Calculated properties

## aluminum gallium phosphide Al3Ga2P5 (Imm2, orthorhombic)
HSE06 hybrid DFT results
computed electronic band gap: 2.27 eV

## ZrPt2S2Se4 (Cm, monoclinic)
HSE06+D3(BJ) results
computed largest gap near EF: 0.847 eV
computed HOMO-LUMO gap: 0.847 eV

## silver antimonide Ag8Sb (I4/mmm, tetragonal), (100) face, 8.7 Å film
HSE06 hybrid DFT results
computed electronic band gap: 0.00 eV

## MoWNi6Ga4 intermetallic (I4/mmm, tetragonal)
r2SCAN meta-GGA results
crystallographic density Dx: 10.29 g/cc
mean nearest-neighbour distance: 2.509 Å
a-axis length: 3.858 Å
unit cell dimension c: 19.75 Å
average nearest-neighbor distance around W (CN = 12): 2.664 Å
average nearest-neighbor distance around Mo (CN = 12): 2.664 Å

## CsKSb3 (Fmmm), neutral K vacancy, 30-atom cell, from the pure elements
GAM results
energy of formation: 1.24 eV

## cobalt aluminum chloride CoAlCl6, nanosheet
DFT-LDA results
VBM depth below vacuum: 6.70 eV

## AuCoO2 (P63/mmc)
HSE06 hybrid DFT results
computed electronic band gap: 1.44 eV

## Mn2AlSi (P4/mmm), (110) surface, 8.1 Å film
r2SCAN+rVV10 results
density of states within about 0.2 eV of the Fermi energy: 0.560 states/eV per atom
spin polarization near EF: -39.39 %
maximum local spin moment: 2.888 Bohr magnetons

## akimotoite (MgSiO3), Ir substituting for Mg (IrMg), 1 in 14
HSE06 hybrid DFT results
remark: doubtful: it includes the strain energy of another functional's geometry
substitution energy E_sub: 8.04 eV

## In2Ga3PAs4 (Cm, monoclinic), neutral As-site vacancy (VAs) (next to 2 Ga and 2 In), 30-atom cell
DFT-LDA results
remark: doubtful
total magnetic moment per cell: 0.003 Bohr magnetons
maximum local spin moment: 0.001 Bohr magnetons

## barium lanthanum manganese sulfide BaLaMn2S5 (P4/mmm, tetragonal)
r2SCAN meta-GGA results
remark: not the ground state
a-axis length: 4.765 Å
unit cell dimension c: 9.182 Å

## titanium niobium antimonide Ti2NbSb (P4/mmm, tetragonal), (110) face, 4.9 Å film
DFT (PBEsol) results
surface energy: 1.47 J/m2

## nickel phosphide Ni8P (I4/mmm, tetragonal), (101) face, 9.4 Å film
DFT (PBEsol) results
surface energy: 2.52 J/m2

## CuPS (Pnma, orthorhombic), neutral Cu self-interstitial (Cu_i), 24-atom cell, from the pure elements
PET-OMat-S (machine-learned potential) results
energy of formation: 1.57 eV

## MgScRhZn (F-43m), (110) surface, 6.8 Å film
DFT-LDA results
computed electronic band gap: 0.00 eV

## RbC (Pnma), neutral H interstitial, 32-atom cell
HSE06 hybrid DFT results
computed largest gap near EF: 2.753 eV
computed HOMO-LUMO gap: 1.627 eV
total magnetic moment per cell: 1 Bohr magnetons
maximum local spin moment: 0.161 Bohr magnetons